With PBE0@PBE, we obtain for Cs2PNO6 in Pm a computed Eg (direct) of 5.873 eV. With GGA-PBEsol, we obtain for cinnabar-type mercury telluride (+2.25% (0001) biaxial strain) a length of lattice vector a of 4.613 Å, a lattice parameter c of 9.955 Å, a crystallographic density Dx of 8.912 g/cc, a mean distance to the closest neighbouring atom of 2.733 Å, a shortest bond length from Te to its first coordination sphere of 2.733 Å and a largest Te–ligand distance in the first coordination shell of 2.733 Å. As measured, unstrained HgTe (F-43m) has a density of 8.081 g/cm³ (single crystal, 290 K). With PET-OMat-S (machine-learned potential), we obtain for Mg3Sn2Se2Te3 in I4mm (pressurized to 2 GPa) a volume of 26.2 A^3/atom. Calculations on GaAlB2N4 in P3m1 with rev-vdW-DF2 yield a length of lattice vector a of 2.830 Å, a lattice parameter c of 9.731 Å, a crystallographic density Dx of 4.289 g/cc and a mean distance to the closest neighbouring atom of 1.702 Å.